Simulation summary

| Compound | Space group | Functional | Result |
|---|---|---|---|
| Zn2GeSiP4 | I-4 | AK13 | hole mass (harmonic mean over directions) 0.385 m_e |
| Ge$_{2}$PtSe$_{3}$S$_{3}$ | Cm | r2SCAN+rVV10 | hole mass (harmonic mean over directions) 0.448 m_e; highest zone-centre vibration of the computed cell 341.4 cm⁻¹; energy of mixing from Ge2PtS6 and Ge2PtSe6 in the C2/m structure 15.89 meV/atom |